DFT results

Crystal; Symmetry; Case; Method; Remark; Result; expt.
Cu5Sn; R32; -; r²SCAN; -; intrinsic resistivity at 300 K 7.5 μΩ·cm; Cu5Sn (phase not stated): resistivity = 27.5 μΩ cm (298 K)
AuCu2Zn; P4/mmm; -; GGA-PBEsol; -; bulk elastic modulus 156 GPa; -
orthorhombic Tl₃H₂F; Immm, orthorhombic; at a pressure of 1.5 GPa; MACE-MPA-0 (machine-learned potential); -; atomic volume 19.8 Å³ per atom; -
monoclinic SrCa₂Cd₃Se₆; C2, monoclinic; -; PET-OMat-S+D3(BJ) (machine-learned potential); doubtful: the cell and its end members may not have kept one structure; mixing enthalpy with respect to C2/m SrCa₅Se₆ and C2/m SrCd₅Se₆ 22.40 meV/atom; -
TaGe2; P6222; at 10 GPa; GGA-PBEsol; -; electronic density of states near the Fermi level (within about 0.2 eV) 0.364 states/eV per atom; -
orthorhombic Al₅As₄Sb; Imm2, orthorhombic; -; PBEsol+D3(BJ); -; electron effective mass m* 0.32 m_e; -
monoclinic Al₂SSe₂; Cc, monoclinic; (010) in-plane biaxial strain of -2%; GGA-PBEsol; -; "lowest Γ-point phonon frequency excluding acoustic modes (imaginary reported as negative) 66.94 cm-1; direction-averaged optical dielectric constant 5.968; long-wavelength refractive index n∞ averaged over polarisation directions 2.443"; -
hexagonal SrSiTeO₆; P-6c2, hexagonal; -; r²SCAN; -; atomic volume 12.8 Å³ per atom; -
Y2CuZnAs2O2; P-4m2; +0.8% biaxial strain in the (110) plane; HSE; -; calculated bandgap energy 0.00 eV; -
Zn6SeTe5; R3; -; Stillinger-Weber (force field); without LO-TO splitting; highest phonon wavenumber at q = 0 (without LO–TO splitting) 302 cm-1; -
HfSi2C3; Imm2; -; RPA@r²SCAN; -; formation energy per atom -0.15 eV atom⁻¹; -
tetragonal zircon BiVO₄; -; -; HSE06+BSE; -; "lowest direct exciton binding energy 0.463 eV; lowest bright exciton energy 3.268 eV; BSE refractive index at 589 nm 2.469"; BiVO4 (phase not stated): refractive index = 2.45 (single crystal, at 670 nm, mean refractive index)
Cs3TaO2S2; Imm2; -; PET-OMat-S (machine-learned potential); -; lowest Γ-point phonon frequency excluding acoustic modes (imaginary reported as negative) 37.97 cm-1; -
orthorhombic CsRb₄I₂Cl₃; Immm, orthorhombic; -; TASK; doubtful; hole eff. mass (directional harmonic avg.) 2.160 m_e; -
TlO; I4/mmm; -; PET-OMAD-S (machine-learned potential); -; atomic volume 20.0 Å³ per atom; -
tetragonal KCoO₂; P4/nmm, tetragonal; -; rev-vdW-DF2+U; not the ground state; largest local magnetic moment (spin contribution) 3.019 Bohr magnetons; -